Computed values

Compound & Space group & Theory & Permittivity at 633 nm (ε1) & Permittivity at 633 nm (ε2) \\
\hline
CrB-type SrGe & - & r2SCAN & 15 & 7.0 \\
GaFe$_2$MoN & P4/mmm & r2SCAN & 5.1 & 24 \\
Ga$_4$PtRh$_5$ & P4/mmm & r2SCAN & -0.99 & 20 \\
ScPtZn3 & P21/m & r2SCAN & -7.5 & 24 \\
InMg$_2$Y$_2$ & R$\bar{3}$m & r2SCAN & -4.0 & 13 \\
YRu2Ga2C & P4/mmm & r2SCAN & -1.8 & 16 \\
Ta$_5$Si$_3$N & P6$_3$/mcm & r2SCAN & -3.0 & 25 \\
BiAuSb & P2$_1$3 & r2SCAN+rVV10 & -11 & 32 \\
Sn$_3$CoY & I4mm & r2SCAN & 0.26 & 25 \\
AuCa$_2$Sb & Amm2 & r2SCAN+rVV10 & 12 & 14 \\
NiYO$_3$ & R$\bar{3}$c & r2SCAN+U & 2.1 & 3.3 \\
IrRu$_2$Zr$_3$ & P4/mmm & r2SCAN & 1.2 & 18 \\
Ta$_5$TiC$_4$ & C2/m & r2SCAN & 6.0 & 21 \\
Pd8Ag & I4/mmm & r2SCAN & -14 & 19 \\
Y$_6$Sb$_3$PSe$_2$ & C2/m & r2SCAN+rVV10 & 7.6 & 7.0 \\
AlFeTi$_2$ & P4/mmm & r2SCAN & 8.1 & 23 \\
Ga$_2$Rh$_4$Y$_3$ & C2/m & r2SCAN & -1.3 & 17 \\
Cu4Au3Al4 & I4/mmm & r2SCAN & -12 & 17 \\
ZrCaSb$_2$ & R3m & r2SCAN+rVV10 & 5.5 & 7.4 \\
Zn$_3$Au$_{12}$Cu & P4/mmm & r2SCAN & -12 & 3.9 \\
Na2CaZnBi2 & Pmc21 & r2SCAN+rVV10 & 19 & 11 \\
Rh$_8$Ru$_2$V & C2/m & r2SCAN & -33 & 44 \\
Pu$_2$N$_2$Te & I4/mmm & r2SCAN & 4.6 & 7.0 \\
AlGa$_4$Ca & P6/mmm & r2SCAN & -25 & 35 \\
ZnPdY & Pnma & r2SCAN & -6.8 & 14 \\
La2Rh4Sn3 & Cmce & r2SCAN & 2.4 & 20 \\
C15 ZrZn2 & Fd-3m & r2SCAN & -5.6 & 18 \\
AlPt$_2$Sr$_2$ & Immm & r2SCAN & -4.0 & 10 \\
Zr6GaSn2 & P-62m & r2SCAN & -4.6 & 18 \\
Al$_5$Sr$_5$Si & P$\bar{6}$m2 & r2SCAN & 1.0 & 21 \\
ZnNa$_2$F$_5$ & Immm & r2SCAN & 0.58 & 1.0 \\
GaRuY$_2$ & P4/mmm & r2SCAN & 2.7 & 16 \\